Computed values

- ZrSi (zirconium monosilicide) (Cmcm), stoichiometric composition: RPBE + transition-state theory with r2SCAN vibrations (remark: the same calculation in r2SCAN missed its lab check on diffusion in compounds; a lower path may exist) activation energy for net-transport (non-tracer) diffusion of Zr along the c axis at 300 °C 5.27 eV, lg D of Zr parallel to c at 100 °C, mass-transport diffusivity rather than tracer diffusivity, D in cm² s⁻¹ -71.4, lg D of Zr parallel to c at 300 °C, mass-transport diffusivity rather than tracer diffusivity, D in cm² s⁻¹ -46.5, lg D of Zr parallel to c at 400 °C, mass-transport diffusivity rather than tracer diffusivity, D in cm² s⁻¹ -39.6
- Zr4Al3 (P6/mmm), 0.2 at.% excess Al: PBEsol + transition-state theory with r2SCAN vibrations (remark: the same calculation in r2SCAN missed its lab check on diffusion in compounds; leaves out a mechanism that could be faster; a lower path may exist) activation energy for net-transport (non-tracer) diffusion of Zr along the c axis at 300 °C 1.90 eV, lg D of Zr parallel to c at 100 °C, mass-transport diffusivity rather than tracer diffusivity, D in cm² s⁻¹ -29.0, lg D of Zr parallel to c at 300 °C, mass-transport diffusivity rather than tracer diffusivity, D in cm² s⁻¹ -20.0, lg D of Zr parallel to c at 400 °C, mass-transport diffusivity rather than tracer diffusivity, D in cm² s⁻¹ -17.5
- AlZr (Cmcm), Al-rich by 0.2 at.%: r2SCAN + transition-state theory with r2SCAN vibrations (remark: this method missed its lab check on diffusion in compounds; a lower path may exist) local Arrhenius slope at 300 °C, as an activation energy, of the net-transport (not tracer) diffusivity of Zr in the b direction 4.09 eV, log₁₀(Db / cm² s⁻¹) for net Zr transport at 100 °C (non-tracer) -58.8, log₁₀(Db / cm² s⁻¹) for net Zr transport at 300 °C (non-tracer) -39.5, log₁₀(Db / cm² s⁻¹) for net Zr transport at 400 °C (non-tracer) -34.1, pre-exponential factor of the net-transport (non-tracer) diffusion coefficient of Zr along the b axis 0.0003 cm²/s, b-axis diffusion activation volume of Zr for net transport, not tracer diffusion 0.82 atomic volumes